Calculations on Y6CoSb2 (P-62m) with r2SCAN meta-GGA yield a mean atomic volume of 26.9 Å^3/atom.
Calculations on a two-dimensional crystal of NiSeS (R3̄m) (2 layers) with DFT-LDA yield a D(E) averaged from about 0.2 eV below to about 0.2 eV above EF of 0.484 states/eV per atom.
With DFT-LDA, we obtain for the Br_{Si} defect in Si (1 in 54) (remark: doubtful: it includes the strain energy of another functional's geometry) a substitution energy E_sub of 1.71 eV.
Calculations on the K₂LiScCl₆(100) surface (I4/m) (6.9 Å film) with HISS (remark: doubtful: it includes the strain energy of another functional's geometry) yield a surface energy per unit area of 0.19 J/m².
With HSE06 hybrid DFT, we obtain for the Bi_{In} defect in roquesite (CuInS₂) (1 in 8) a calculated max. energy gap near EF of 1.208 eV and a calculated gap between the highest occupied and lowest unoccupied levels of 1.208 eV. Measurements on undoped CuInS2 (I-42d) find a band gap of 1.56 eV.
Calculations on the V_{Fr} (q = 0) defect in FrCdCl₃ (Pm3̄m) (40-atom cell) with DFT (PBEsol) yield a largest on-site spin moment of 0.037 μB.
With WC, we obtain for the (100) surface of Y3PSb2 (I4/mmm) (6.3 Å film) a vacuum work function of 3.62 eV.
With MS0, we obtain for CdAl4As2P2S (Pm) (remark: doubtful: it includes the strain energy of another functional's geometry) a ΔEf of -0.72 eV per atom.
With HSE06 hybrid DFT, we obtain for the Mg₂GeSi₂O₈(001) surface (C2/m) (7.6 Å film) an IP of 7.95 eV.
With r2SCAN meta-GGA, we obtain for a neutral As interstitial in CaLaPd5As2 (P4/mmm) (36-atom cell, from the pure elements) an E_form of 1.79 eV.
Calculations on NbFeIr₂ (P4/mmm) with DFT (PBEsol) yield a D(E) averaged from about 0.4 eV below to about 0.4 eV above EF of 0.771 states/eV per atom, a spin polarisation of the electronic states near the Fermi level of -29.85 % and a largest on-site spin moment of 1.214 μB.
Calculations on Ta₃NbV₂C₆ (P4mm) with r2SCAN meta-GGA yield a D(E) averaged from about 0.4 eV below to about 0.4 eV above EF of 0.439 states/eV per atom.
Calculations on the LaPdAuAg(112̄0) surface (R3m) (11.5 Å film) with DFT-LDA (remark: doubtful: it includes the strain energy of another functional's geometry) yield a surface energy per unit area of 1.23 J/m².
Calculations on a neutral Ca-on-Bi antisite in Ca4PtBiO (I4mm) (35-atom cell) with vdW-DF2 yield a D(E) averaged from about 0.4 eV below to about 0.4 eV above EF of 0.457 states/eV per atom.
Calculations on the Pt_{Au} (q = 0) defect in BaMg₂PtAu (I4mm) (25-atom cell) with HISS yield a D(E) averaged from about 0.4 eV below to about 0.4 eV above EF of 0.335 states/eV per atom.
With vdW-DF-cx, we obtain for the Mo_{Ir} defect (site 2 of 2) in TaIr (Pmma) (1 in 12) (remark: doubtful: the cell, or its vacuum, may be too small for this result) a D(E) averaged from about 0.4 eV below to about 0.4 eV above EF of 0.739 states/eV per atom.